Q: What does r2SCAN+rVV10 give for Pt<sub>3</sub>Fe (No. 166) (on the lattice of MoPt3)?
A: The density of states within about 0.2 eV of the Fermi level is 0.845 states/eV per atom, the mean Fermi velocity is 4.873 10⁵ m/s, the spin polarisation near the Fermi level is -21.61 % and the largest spin moment on one atom is 3.324 μB.
Measurements on unstrained Pt3Fe (Pm-3m) find an ordered moment of 3.3 μB (for Fe).

Task: estimate the r²SCAN result for CuAu<sub>3</sub>S<sub>2</sub> (No. 141).
Answer: density 9.870 g/cm³, mean distance to the nearest neighbour 2.275 Å, lattice constant a 9.079 Å, lattice constant c 11.73 Å and mean distance from the Au site to its first shell of neighbours 2.629 Å

Task: estimate the GGA-PBEsol result for B<sub>2</sub>PSb (No. 122).
Answer: bulk modulus 135 GPa

Q: What does HSE12s+SOC give for BiAgCuO<sub>3</sub> (No. 7)?
A: The electron effective mass is 0.63 m_e.

Q: What does LC-ωPBE+SOC give for AuCa<sub>2</sub>P (No. 160) (remark: without LO-TO splitting)?
A: The highest zone-center phonon is 281 cm-1.

Task: estimate the SevenNet-l3i5 (machine-learned potential) result for Zn<sub>3</sub>FePt<sub>4</sub> (No. 139) (remark: without LO-TO splitting).
Answer: highest zone-center phonon 234 cm-1

Q: What does DFT-LDA give for S (No. 15) (+4.5% shear strain between [010] and [001]) (remark: doubtful)?
A: The electron effective mass is 0.31 m_e.

Q: What does GGA-PBEsol give for Hf<sub>2</sub>GeSiO<sub>8</sub> (No. 115) (+1.5% biaxial strain in the (001) plane)?
A: The volume is 12 Å³/atom.